formula, case, method, remark, result
bare Cu(111) surface, "C atom (bonded to N and 3 C; one of 2 alike) of intact adsorbed W(NtBu)2(NMe2)2, surface coverage 0.67 nm⁻²", RPBE ΔSCF on r2SCAN+rVV10 geometries, "its lab check passed, but had no case like this", BE(C 1s) relative to the Fermi edge with single-line experimental calibration 286.25 eV
bare β-Si3N4(0001), "C atom (in C3H7O; bonded to H, O and 2 C) of reacted AlMe2(OiPr) (split into Al (on N), 2 × CH3 (on Si) and C3H7O (on Si)), coverage 0.67 per nm²", PBEsol ΔSCF on r2SCAN+rVV10 geometries, "its lab check passed, but had no case like this; the surface is metastable, as it has a lower form; other products may be lower", binding energy E_b of the carbon 1s level with respect to the vacuum level of the surface without adsorbates (calibrated to one measured line) 292.23 eV
hydroxylated (0001) slab of wurtzite ZnO (bridging OH: 5.6 nm⁻²), "C atom (in CH3O; bonded to 3 H and O) of the adsorbed product of the step OH* + MeOH → OMe* + H2O, surface coverage 0.92 nm⁻²", r2SCAN ΔSCF on r2SCAN+rVV10 geometries, the slab has an unscreened polarization field; the slab's own field lowers the top's lines by roughly 0.2 eV against the substrate's; the product may have lower forms, binding energy E_b of the carbon 1s level with respect to the vacuum level of the surface without adsorbates (calibrated to one measured line) 289.82 eV
amorphous InGaZnO4 with 6.9 OH groups/nm², "C atom (bonded to 2 H, C and In) of intact adsorbed (3-dimethylaminopropyl)dimethylindium, surface coverage 0.86 nm⁻²", r2SCAN ΔSCF on r2SCAN+rVV10 geometries, "its lab check passed, but had no case like this; one small patch, and a learned potential made the glass; the surface is metastable, as it has a lower form; partly dissociated, with a bond stretched by over 18%; a bond of the surface opens", binding energy E_b of the carbon 1s level with respect to the vacuum level of the surface without adsorbates (calibrated to one measured line) 288.27 eV
(001)-oriented monoclinic ZrO2 after surface hydroxylation (7.5 × 10¹⁴ OH/cm² in bridging sites), "C atom (in C7H12HfNO; bonded to H, 2 C and Hf; one of 5 alike) of the adsorbed product of the step O-Hf(C5H5)(NMe2)2* + H2O → O-Hf(C5H5)(NMe2)(OH)* + HNMe2 (earlier: HfCp(NMe2)3 binds at O-H and loses NMe2 as HNMe2), surface coverage 0.93 nm⁻²", HSE06 ΔSCF on r2SCAN+rVV10 geometries, "its lab check passed, but had no case like this; the product may have lower forms", binding energy E_b of the carbon 1s level with respect to the vacuum level of the surface without adsorbates (calibrated to one measured line) 289.77 eV
bare RuAl(110), "C atom (bonded to H and 2 C, and to Ru of the surface; one of 5 alike) of intact adsorbed NiCp2, coverage 1.00 per nm²", r2SCAN ΔSCF on r2SCAN+rVV10 geometries, "its lab check passed, but had no case like this; partly dissociated, with a bond stretched by over 18%", BE(C 1s) relative to the Fermi edge with single-line experimental calibration 283.97 eV
α-cristobalite SiO2(101) with 4.9 single silanols per nm², "C atom (in C4H12NO3Si; bonded to N and 3 C) of the adsorbed product of the step O-SiH2(NHtBu)* + O3 → O-SiH(NHtBu)(OOOH)* (earlier: SiH2(NHtBu)2 binds at O-H and loses NHtBu as tBuNH2), coverage 0.61 per nm²", r2SCAN ΔSCF on r2SCAN+rVV10 geometries, "its lab check passed, but had no case like this; the product may have lower forms", binding energy E_b of the carbon 1s level with respect to the vacuum level of the surface without adsorbates (calibrated to one measured line) 291.63 eV
"hydroxylated anatase TiO2(001), with 4.7 terminal OH per nm²", "C atom (in C10H31N5Ta; bonded to 3 H and N; one of 10 alike) of reacted Ta(NMe2)5 (turned into C10H31N5Ta (with H from the slab, on O)), coverage 0.78 per nm²", PBEsol ΔSCF on r2SCAN+rVV10 geometries, "its lab check passed, but had no case like this; the real surface's full reconstruction is left out; other products may be lower", binding energy E_b of the carbon 1s level with respect to the vacuum level of the surface without adsorbates (calibrated to one measured line) 290.61 eV
bare AlN(10-10), "C atom (bonded to O and Co, and to N of the surface) of intact adsorbed CoCp(CO)2, coverage 1.08 per nm²", PBEsol ΔSCF on r2SCAN+rVV10 geometries, "its lab check passed, but had no case like this; less sure, as electrons probably drifted into a level that the hole pulls down", binding energy E_b of the carbon 1s level with respect to the vacuum level of the surface without adsorbates (calibrated to one measured line) 292.13 eV
clean c-TaN(100) with a distorted structure, "C atom (bonded to 3 H and C; one of 2 alike) of intact adsorbed acetone, surface coverage 0.65 nm⁻²", r2SCAN ΔSCF on r2SCAN+rVV10 geometries, "its lab check passed, but had no case like this; the thin slab distorts; the surface is metastable, as it has a lower form; the slab is probably too thin, so it may be 0.4 eV off", BE(C 1s) relative to the Fermi edge with single-line experimental calibration 284.77 eV
bare (010)-oriented β-Ga2O3 surface, "C atom (bonded to 3 H and C) of intact adsorbed EtOH, surface coverage 0.73 nm⁻²", HSE06 ΔSCF on r2SCAN+rVV10 geometries, "its lab check passed, but had no case like this; the surface is metastable, as it has a lower form", binding energy E_b of the carbon 1s level with respect to the vacuum level of the surface without adsorbates (calibrated to one measured line) 290.90 eV
"OH/H-terminated Ge(100)-(2×1) (one of each per dimer, all OH on the same side of the dimer row)", "C atom (in C11H24HfN3; bonded to H, 2 C and Hf; one of 5 alike) of reacted HfCp(NMe2)3 (turned into C11H24HfN3 (with H from the slab, on O)), surface coverage 0.78 nm⁻²", HSE06 ΔSCF on r2SCAN+rVV10 geometries, "its lab check passed, but had no case like this; other products may be lower", binding energy E_b of the carbon 1s level with respect to the vacuum level of the surface without adsorbates (calibrated to one measured line) 289.30 eV
amorphous HfO2 with 6.7 OH groups/nm², "C atom (in C6H17HfN2O; bonded to 2 H, N and C; 2.5 Å above the adsorbate-free surface's top heavy atom) of the adsorbed product of the step O-Hf(NEtMe)3* + H2O → O-Hf(NEtMe)2(OH)* + HNEtMe (earlier: Hf(NEtMe)4 binds at O-H and loses NEtMe as HNEtMe), surface coverage 0.84 nm⁻²", PBEsol ΔSCF on r2SCAN+rVV10 geometries, "its lab check passed, but had no case like this; one small patch, and a learned potential made the glass; the product may have lower forms", binding energy E_b of the carbon 1s level with respect to the vacuum level of the surface without adsorbates (calibrated to one measured line) 289.74 eV
bare GaN(10-10), "C atom (bonded to H, O and 2 C) of intact adsorbed iPrOH, coverage 1.01 per nm²", r2SCAN ΔSCF on r2SCAN+rVV10 geometries, "its lab check passed, but had no case like this; at best metastable, as a reacted form is lower", binding energy E_b of the carbon 1s level with respect to the vacuum level of the surface without adsorbates (calibrated to one measured line) 291.75 eV
"Mo(110), with half a layer of O in threefold hollows (2×1)", "C atom (in C3H8N; bonded to 2 H, N and C) of reacted Hf(NEtMe)4 (split into C9H24HfN3 (on Mo and O) and C3H8N (on Mo)), coverage 0.55 per nm²", r2SCAN ΔSCF on r2SCAN+rVV10 geometries, "its lab check passed, but had no case like this; other products may be lower", BE(C 1s) relative to the Fermi edge with single-line experimental calibration 285.17 eV
bare W(110) surface, "C atom (bonded to H and 2 C, and to 2 W of the surface; one of 3 alike) of intact adsorbed (benzene)(1,3-cyclohexadiene)ruthenium, surface coverage 0.88 nm⁻²", r2SCAN ΔSCF on r2SCAN+rVV10 geometries, "its lab check passed, but had no case like this; partly dissociated, with a bond stretched by over 18%", BE(C 1s) relative to the Fermi edge with single-line experimental calibration 284.32 eV
Si0.5Ge0.5(100)-(2×1):Cl with one Cl per dimer atom, "C atom (in C8H24HfN4; bonded to 3 H and N; C-N 1.48 Å; one of 2 alike) of reacted Hf(NMe2)4 (turned into C8H24ClHfN4 (with Cl from the slab, on Si)), surface coverage 0.82 nm⁻²", PBEsol ΔSCF on r2SCAN+rVV10 geometries, "its lab check passed, but had no case like this; one random arrangement of the alloy; other products may be lower", binding energy E_b of the carbon 1s level with respect to the vacuum level of the surface without adsorbates (calibrated to one measured line) 290.45 eV
amorphous Al2O3 with 7.2 OH groups/nm², "C atom (bonded to 2 H, O and C; one of 4 alike) of intact adsorbed Si(OEt)4, surface coverage 0.45 nm⁻²", r2SCAN ΔSCF on r2SCAN+rVV10 geometries, "its lab check passed, but had no case like this; one small patch, and a learned potential made the glass; the surface is metastable, as it has a lower form", binding energy E_b of the carbon 1s level with respect to the vacuum level of the surface without adsorbates (calibrated to one measured line) 292.09 eV
bare Ta(110) surface, "C atom (in C3H9Si; bonded to 3 H and Si) of reacted SiMe3Cl (split into C3H9Si (on Ta) and Cl (on Ta)), surface coverage 0.81 nm⁻²", PBEsol ΔSCF on r2SCAN+rVV10 geometries, "its lab check passed, but had no case like this; other products may be lower", BE(C 1s) relative to the Fermi edge with single-line experimental calibration 283.87 eV
bare Co(0001) surface, "C atom (bonded to 3 H and N; one of 2 alike) of intact adsorbed HNMe2, surface coverage 1.19 nm⁻²", RPBE ΔSCF on r2SCAN+rVV10 geometries, "its lab check passed, but had no case like this", BE(C 1s) relative to the Fermi edge with single-line experimental calibration 285.71 eV
clean InP(110) surface, "C atom (bonded to 3 H and N; one of 4 alike) of intact adsorbed SiMe2(NMe2)2, surface coverage 0.68 nm⁻²", PBEsol ΔSCF on r2SCAN+rVV10 geometries, "its lab check passed, but had no case like this", binding energy E_b of the carbon 1s level with respect to the vacuum level of the surface without adsorbates (calibrated to one measured line) 290.83 eV
bare 2×2 adatom–rest-atom reconstructed (111) face of Si, "C atom (in C2H5S; bonded to 3 H and C) of reacted EtSH (split into C2H5S (on Si) and H (on Si)), surface coverage 0.65 nm⁻²", PBEsol ΔSCF on r2SCAN+rVV10 geometries, "its lab check passed, but had no case like this; the real surface's full reconstruction is left out; other products may be lower", binding energy E_b of the carbon 1s level with respect to the vacuum level of the surface without adsorbates (calibrated to one measured line) 289.45 eV
1 ML H(fcc)/Ru(0001), "C atom (in C8H22N2Si; bonded to N and 3 C; C-N 1.48 Å, C-C 1.53 Å) of reacted SiH2(NHtBu)2 (turned into C8H23N2Si (with H from the slab, on Ru)), surface coverage 0.63 nm⁻²", PBEsol ΔSCF on r2SCAN+rVV10 geometries, "its lab check passed, but had no case like this; other products may be lower; the hole is probably overscreened in this small cell; a charge-transfer final state, so the main line may lie higher", BE(C 1s) relative to the Fermi edge with single-line experimental calibration 286.67 eV
clean TiN(100) surface, "C atom (in C4H10AlO; bonded to H, O and 2 C) of the adsorbed product of the step AlMe2(OiPr) → AlMe(OiPr)* + Me*, surface coverage 0.86 nm⁻²", RPBE ΔSCF on r2SCAN+rVV10 geometries, "its lab check passed, but had no case like this; the program warned about the relaxation's electronic state; the product may have lower forms; the hole is probably overscreened in this small cell", BE(C 1s) relative to the Fermi edge with single-line experimental calibration 287.46 eV